Simulation summary

BF$_3$(ads) → BF$_2$(ads) + F(ads) on the W(110) surface was studied in rev-vdW-DF2 (remark: this method missed its lab check), where its activation barrier from the adsorbed reactant equals 0.32 eV and its energy of the transition state relative to the gas-phase reactant equals -0.31 eV. the reaction CHCHO* → HCO* + CH* on Ru(10-15) was studied in r2SCAN+rVV10//rev-vdW-DF2 (remark: the same calculation in rev-vdW-DF2 missed its lab check), where its activation barrier from the adsorbed reactant equals 0.92 eV. the splitting of surface-bound C$_2$H$_2$ into 2 surface-bound CH fragments on rhodium(111) with a pre-existing zinc coverage of 15.9 atoms per nm² (surface cell area 1.01 nm²) was studied in optB88-vdW//rev-vdW-DF2 (remark: the same calculation in rev-vdW-DF2 missed its lab check on clean surfaces' barriers; the saddle has no imaginary mode on a rigid slab), where its activation barrier from the adsorbed reactant equals 2.31 eV, its reverse activation barrier from the separately adsorbed products equals 0.32 eV and its energy of the transition state relative to the gas-phase reactant equals 1.72 eV. Within rev-vdW-DF2, the reaction CH3I* → CH3* + I* on Si-terminated tetragonal MoSi2(112) (remark: this method missed its lab check) is found to have an activation barrier from the adsorbed reactant of 0.46 eV and an energy of the transition state relative to the gas-phase reactant of -0.07 eV. Within rev-vdW-DF2, the elementary step CH$_3$CCH* + * → CH$_3$CC* + H* on Al$_3$Ta(110) with Al termination (remark: this method missed its lab check) is found to have an activation barrier from the adsorbed reactant of 1.27 eV and an energy of the transition state relative to the gas-phase reactant of -0.41 eV. Within r2SCAN+rVV10//rev-vdW-DF2, H loss from CH$_2$CHCHC* to give CHCHCHC* and H* on the Si-terminated (210) facet of TiSi (axis convention b < c < a) (remark: the same calculation in rev-vdW-DF2 missed its lab check) is found to have an activation barrier from the adsorbed reactant of 0.73 eV. CO$_2$(ads) → CO(ads) + O(ads) on the Mo(321) surface was studied in r2SCAN+rVV10//rev-vdW-DF2 (remark: the same calculation in rev-vdW-DF2 missed its lab check), where its activation barrier from the adsorbed reactant equals 0.46 eV and its energy of the transition state relative to the gas-phase reactant equals -1.88 eV. Within optB88-vdW//rev-vdW-DF2, the reaction Al(EtCp)Cl2* → AlCl2* + (EtCp)* on Al/Ir-terminated IrAl(110) (remark: the same calculation in rev-vdW-DF2 missed its lab check) is found to have an activation barrier from the adsorbed reactant of 0.56 eV and an energy of the transition state relative to the gas-phase reactant of -2.40 eV. Within r2SCAN+rVV10//rev-vdW-DF2, the dissociation of TaNF$_3$* into TaNF$_2$* and F* on N-terminated ε-TaN(10$\bar{1}$1) (remark: the same calculation in rev-vdW-DF2 missed its lab check) is found to have an activation barrier from the adsorbed reactant of 0.59 eV. Within RPBE//rev-vdW-DF2, CH$_3$N(C)CH$_3$(ads) → CH$_3$N(C)CH$_2$(ads) + H(ads) on the Co(0001) surface is found to have an activation barrier from the adsorbed reactant of 1.62 eV. AlBr$_2$Cl* dissociation to AlBr$_2$* + Cl* on the Al$_3$Sc(111) surface exposing both Al and Sc was studied in rev-vdW-DF2 (remark: this method missed its lab check), where its activation barrier from the adsorbed reactant equals 0.20 eV and its energy of the transition state relative to the gas-phase reactant equals -1.80 eV. dissociation of adsorbed SiF$_2$N(CH$_3$)$_2$ into SiFN(CH$_3$)$_2$* and F* on Si-terminated t-WSi$_2$(112) (tetragonal) was studied in rev-vdW-DF2 (remark: this method missed its lab check), where its activation barrier from the adsorbed reactant equals 0.68 eV. Within rev-vdW-DF2, the reaction HI* → H* + I* on Al-terminated θ-CuAl2(001) precovered with 10.9 F per nm² (surface cell area 1.46 nm²) (remark: this method missed its lab check on clean surfaces' barriers; the surface itself rearranges; the layer rearranges into a lower form than its reference; the layer has a lower arrangement that the search missed; counts from the reactant's rearranged layer; the top may be too high, as its layer is in a higher form than the reactant's; the search may have missed a lower arrangement of the layer; may include a further rebuilding of the surface; only an estimate, as no saddle converged; the top lies below the separated reactants or products) is found to have an activation barrier from the adsorbed reactant of -0.03 eV. Within optB88-vdW//rev-vdW-DF2, the reaction SiF2N(CH3)2* → SiFN(CH3)2* + F* on Si-terminated IrSi(011) (axes b < a < c) (remark: the same calculation in rev-vdW-DF2 missed its lab check) is found to have an activation barrier from the adsorbed reactant of 0.70 eV. Within rev-vdW-DF2, CH$_3$* dissociation to CH$_2$* + H* on the TiN(100) surface exposing both N and Ti (remark: this method missed its lab check; a much lower path may exist) is found to have an activation barrier from the adsorbed reactant of 2.06 eV. Within optB88-vdW//rev-vdW-DF2, the reaction C2H6* → 2 CH3* on Si/Ti-terminated C54-TiSi2(131) (axes a < b < c) (remark: the same calculation in rev-vdW-DF2 missed its lab check) is found to have an activation barrier from the adsorbed reactant of 2.22 eV and an energy of the transition state relative to the gas-phase reactant of 1.60 eV. Within r2SCAN+rVV10//rev-vdW-DF2, the reaction Ti(CH3)2(Cp)* → Ti(CH3)2* + (Cp)* on Al-terminated Al3Ti(110) (remark: the same calculation in rev-vdW-DF2 missed its lab check; may include the slab's own magnetism; only an estimate, as no saddle converged) is found to have an activation barrier from the adsorbed reactant of 1.39 eV. Within r2SCAN+rVV10//rev-vdW-DF2, the reaction SiCH3* → CH3* + Si* on Si-terminated CoSi2(111) precovered with 16.1 Si per nm² (surface cell area 1.12 nm²) (remark: the same calculation in rev-vdW-DF2 missed its lab check on clean surfaces' barriers) is found to have an activation barrier from the adsorbed reactant of 2.06 eV, a reverse activation barrier from the separately adsorbed products of 2.38 eV and an energy of the transition state less that on the clean surface, both relative to the gas of 1.16 eV. Within RPBE//rev-vdW-DF2, CH$_3$CH(ads) → CH$_2$CH(ads) + H(ads) on the Ni(111) surface is found to have an activation barrier from the adsorbed reactant of 0.74 eV. the reaction SiI2N(C(CH3)(NCH3))(CH3)* → Me-amd* + SiI2* on Ni-terminated δ-Ni2Si(100) (axes b < a < c) (Me-amd: N,N'-dimethylacetamidinate) was studied in rev-vdW-DF2 (remark: this method missed its lab check; the barrier may be too low, as DFT didn't follow the whole path), where its activation barrier from the adsorbed reactant equals 0.21 eV. Within r2SCAN+rVV10//rev-vdW-DF2, scission of Al(CH$_3$)Br$_2$* into Al(CH$_3$)Br* and Br* on γ-TiAl(110) terminated by Al (remark: the same calculation in rev-vdW-DF2 missed its lab check; the slab's lower magnetic state isn't used) is found to have an activation barrier from the adsorbed reactant of 0.14 eV and an energy of the transition state relative to the gas-phase reactant of -1.79 eV. Within r2SCAN+rVV10//rev-vdW-DF2, the reaction Al(EtCp)(CH3)2* → Al(EtCp)(CH3)* + CH3* on Al/Ni-terminated NiAl(110) (remark: the same calculation in rev-vdW-DF2 missed its lab check) is found to have an activation barrier from the adsorbed reactant of 0.41 eV and an energy of the transition state relative to the gas-phase reactant of -1.19 eV. Within optB88-vdW//rev-vdW-DF2, CCCHCCHO(ads) → CCCHCCO(ads) + H(ads) on the Cu(111) surface (remark: the same calculation in rev-vdW-DF2 missed its lab check) is found to have an activation barrier from the adsorbed reactant of 1.15 eV. Mo(NH$_3$)(OH)(ad) → Mo(NH$_2$)(OH)(ad) + H(ad) on β-Mo$_2$N(001) (Mo/N-terminated) was studied in r2SCAN+rVV10//rev-vdW-DF2 (remark: the same calculation in rev-vdW-DF2 missed its lab check), where its activation barrier from the adsorbed reactant equals 0.65 eV. Within rev-vdW-DF2, CHNC(CH$_3$)NC(a) → CH$_3$C(N)NC(a) + CH(a) on the iridium (111) surface (remark: this method missed its lab check) is found to have an activation barrier from the adsorbed reactant of 1.51 eV. the elementary step CH$_2$NCH* + * → CH$_2$NC* + H* on NiSi$_2$(111) with Si termination was studied in r2SCAN+rVV10//rev-vdW-DF2 (remark: the same calculation in rev-vdW-DF2 missed its lab check; the surface itself rearranges), where its activation barrier from the adsorbed reactant equals 1.28 eV. CH$_3$NCH$_2$* dissociation to CH$_3$NCH* + H* on the HfN(100) surface exposing both Hf and N was studied in RPBE//rev-vdW-DF2 (remark: the program warned about an electronic state), where its activation barrier from the adsorbed reactant equals 0.82 eV and its energy of the transition state relative to the gas-phase reactant equals -0.52 eV.